Calculated properties

Within PBEsol on r2SCAN+rVV10 geometries, an unsupported (110) nanosheet comprising 6 cationic layers of t-ZrO₂ (P42/nmc) (H₂O adsorbed on both surfaces at 4 per 26 Å² each, indexed to lattice parameters 3.6, 3.6 and 5.2 Å) (remark: not checked against measurements; some molecules are loosely bound and turn easily; sensitive to the arrangement of H) is found to have a magnitude of the difference between its faces' vacuum levels of 0.00 eV.

an unsupported (101) nanosheet comprising 5 cationic layers of t-Hf₀.₅Zr₀.₅O₂ (P42/nmc) (hkl relative to a 3.6 Å × 3.6 Å × 5.2 Å cell, alternating Hf and Zr cation planes, each surface covered with 3 H₂O per 45 Å² cell) was studied in r2SCAN on r2SCAN+rVV10 geometries (remark: not checked against measurements; it may have no barrier to the lower form; sensitive to the arrangement of H; only metastable), where its magnitude of the difference between its faces' vacuum levels equals 0.29 eV.

Within r2SCAN on r2SCAN+rVV10 geometries, a free-standing (100) slab of antipolar orthorhombic (Pbca) HfO₂ with 6 cation layers (HCl adsorbed on both surfaces at 2 per 26 Å² each, indexed to lattice parameters 10.0, 5.2 and 5.0 Å) (remark: not checked against measurements; sensitive to the arrangement of H) is found to have a magnitude of the difference between its faces' vacuum levels of 0.00 eV.